Computed values

a mean-field microkinetic model on r2SCAN+rVV10//rev-vdW-DF2 (worse than guessing on published processes) run on thermal ALD of Ir on Ir(111) from Ir(CH2CHCHCH2)Cp, then chd, doses: 10 Pa for 2 s then 100 Pa for 10 s, with 5 s purges, chd: 1,3-cyclohexadiene (remark: this model missed its lab check; the model has no sink for the precursor's carbon, so any that stays limits growth; no growth of Ir, with solid C favoured; that may be false, as this functional puts deposition too far uphill) finished: net GPC (Ir, 300 °C) = 0.00 atoms/nm², net GPC (Ir, 400 °C) = 0.041 atoms/nm²